First-principles data

MnNi₃Pt (I4mm, no. 107) / DFT (PBEsol) (remark: not the ground state) / magnetic moment per atom: 0.8 Bohr magnetons per atom
RuCoCuAl (P4mm) / DFT (PBEsol) / magnetic moment per atom: 0.4 Bohr magnetons per atom
Ca₂CuFeO₃Se (P4/nmm, no. 129) / DFT (PBEsol) / magnetic moment per atom: 0.5 Bohr magnetons per atom
VCd3 (Pm-3m), -1.5% uniaxial strain along [110] / r2SCAN meta-GGA (remark: not the ground state) / magnetic moment per atom: 0.8 Bohr magnetons per atom
Fe2Pt3Ni7 (C2/m) / optB86b-vdW / magnetic moment per atom: 0.9 Bohr magnetons per atom
TiPt2Al4 (R-3m), +1.5% biaxial strain in the (11-20) plane / OFR2 / magnetic moment per atom: 0.1 Bohr magnetons per atom
Cr₃Fe (Cmcm, no. 63), -2.4% biaxial strain in the (001) plane / MVS (remark: doubtful) / magnetic moment per atom: 0.7 Bohr magnetons per atom
Mn₃Hg₃S₄Te₂ (P3m1, no. 156) / DFT (PBEsol) / magnetic moment per atom: 1.2 Bohr magnetons per atom
Fe₆Co (R3̄m, no. 166), at 4.5 GPa / rVV10 / magnetic moment per atom: 2.2 Bohr magnetons per atom
Fe4PdPtB4 (P4/m), spins ferromagnetic / DFT-LDA / magnetic moment per atom: 0.7 Bohr magnetons per atom
Pt4Ni5 (I4/m) / r2SCAN meta-GGA / magnetic moment per atom: 0.6 Bohr magnetons per atom
CaCr₂S₄ (P2/m, no. 10), spins 120° spiral / HSE06 hybrid DFT / magnetic moment per atom: 0.0 Bohr magnetons per atom
HfNi₇ (P6̄m2, no. 187), +2.4% shear strain between [1-100] and [0001] / vdW-DF2 / magnetic moment per atom: 0.1 Bohr magnetons per atom
NbVCl₆ (Fm3̄m, no. 225) / DFT (PBEsol) / magnetic moment per atom: 0.2 Bohr magnetons per atom
Co₅Cu₃ (R3̄m, no. 166) / DFT-LDA / magnetic moment per atom: 1.0 Bohr magnetons per atom
MgMnCoPt (P-42m), -1% biaxial strain in the (100) plane / DFT (PBEsol) / magnetic moment per atom: 1.0 Bohr magnetons per atom
FeBi2F8 (C2/m) / r2SCAN meta-GGA / magnetic moment per atom: 0.4 Bohr magnetons per atom
Co₂Cu₂Ni (P1, no. 1) / optPBE-vdW / magnetic moment per atom: 0.7 Bohr magnetons per atom
Co₃Ga₂ (P4/mmm, no. 123) / DFT-LDA (remark: doubtful) / magnetic moment per atom: 0.4 Bohr magnetons per atom
V4Se7S (P3m1), spins ferromagnetic / DFT-LDA / magnetic moment per atom: 0.2 Bohr magnetons per atom
Ti₃PtAu₂ (P4/mmm, no. 123) / r2SCAN meta-GGA / magnetic moment per atom: 0.5 Bohr magnetons per atom
Ag₂CuSiO₄ (I4̄, no. 82) / SCAN / magnetic moment per atom: 0.1 Bohr magnetons per atom
D019 Fe₃Ga, -1.5% biaxial strain in the (0001) plane / r2SCAN meta-GGA / magnetic moment per atom: 1.8 Bohr magnetons per atom
Ag₄Au₅Mn (P2/m, no. 10) / DFT (PBEsol) (remark: not the ground state) / magnetic moment per atom: 0.4 Bohr magnetons per atom